LDA run on (1 1 0) Al₄Ni₅Zr surface in P4/mmm, t_film = 8.2 Å (remark: doubtful: it includes the strain energy of another functional's geometry) finished: surface energy = 2.05 J/m2
r2SCAN run on (1 0 1) Ga₃Ta₅ surface in I4/mcm, t_film = 11.3 Å finished: surface energy = 2.39 J/m2
HSE06 run on (1 1 0) Cs₃H₂F surface in I4/mmm, t_film = 12.2 Å finished: surface energy = 0.09 J/m2
PBEsol run on Y₃CTe in Cmcm, substitutional Gd impurity at the Y site (GdY) (14-fold site), 1 in every 18 substituted finished: spin polarization around the Fermi energy = -5.47 %, highest spin moment of any atom = 7.001 μB